Crystal	Symmetry	Case	Theory	Remark	Result
MgO (magnesium oxide)	-	Li substitutional on Mg complexed with a Sc substitutional on Mg, charge +1, spin 1/2, about Cs symmetry, nucleus: Sc with 6 O at 2.06 to 2.13 Å, part of the defect, 3.6 Å from the atom with the most spin	DD-PBE0 on HSE06 geometries	not checked against measurements; HSE06, which gave the structure, may spread the hole too far	nuclear quadrupole coupling constant of ⁴⁵Sc 2.94 MHz
4H-SiC	P63mc	Mg on Si's site next to Sc on Si's site, 4H polytype, charge 0, spin 3/2, on the hexagonal site of Si and the quasi-cubic site of Si, about Cs symmetry, nucleus: Sc with 4 C at 2.10 to 2.15 Å, part of the defect, 2.1 Å from the atom with the most spin	HSE	not checked against measurements; the ground state is unsure	nuclear quadrupole coupling constant of ⁴⁵Sc 9.48 MHz; EFG asymmetry (V_xx − V_yy)/V_zz 0.50
polar orthorhombic hafnium oxide	No. 29	Sc substitutional on Hf complexed with a Si substitutional on Hf, charge 0, spin 1/2, about C1 symmetry, nucleus: Sc with 7 O at 2.03 to 2.57 Å, part of the defect, 2.57 Å from the atom with the most spin	PBEsol on HSE06 geometries	not checked against measurements; a lower, rearranged state exists; the electron may be partly the host's own	nuclear quadrupole coupling constant of ⁴⁵Sc -31.5 MHz
AlN (aluminum nitride)	-	Ca substitutional on Al complexed with a Sc substitutional on Al, charge 0, spin 1/2, about C1 symmetry, nucleus: Sc with 5 N at 2.01 to 2.88 Å, part of the defect, 4.0 Å from the atom with the most spin	HSE	not checked against measurements	nuclear quadrupole coupling constant of ⁴⁵Sc -9.69 MHz; EFG asymmetry (V_xx − V_yy)/V_zz 0.35
HfZrO4 (HZO)	No. 7	Al substitutional on Zr complexed with a Sc substitutional on Hf, polar orthorhombic phase, Hf and Zr in alternate (001) planes, charge -1, spin 1/2, about C1 symmetry, nucleus: Sc with 7 O at 2.04 to 2.41 Å, part of the defect, 2.41 Å from the atom with the most spin	r²SCAN on HSE06 geometries	not checked against measurements; this charge is never the stable one	nuclear quadrupole coupling constant of ⁴⁵Sc -27.9 MHz
GaN (gallium nitride)	-	Sc substitutional on Ga complexed with a Ga-site vacancy, charge -2, spin 1/2, about C1 symmetry, nucleus: Sc with 4 N at 1.94 to 2.17 Å, part of the defect, 4.59 Å from the atom with the most spin	r²SCAN on HSE06 geometries	not checked against measurements; the sign means little, as η is near 1	nuclear quadrupole coupling constant of ⁴⁵Sc 25.3 MHz